{"compound": "Li5NbO5", "space_group": "C2/m", "method": "harmonic phonons in HSE06 (as a correction to r2SCAN's)", "highest phonon at Γ without the LO shift by HSE06 [cm⁻¹]": 753, "most imaginary phonon (negative, or 0 if there is none) by HSE06 [cm⁻¹]": -31, "lowest optical phonon at Γ (negative if imaginary) by HSE06 [cm⁻¹]": -29, "lowest phonon among the waves that double the cell (negative if imaginary) by HSE06 [cm⁻¹]": -31, "top of the phonon spectrum by HSE06 [cm⁻¹]": 868}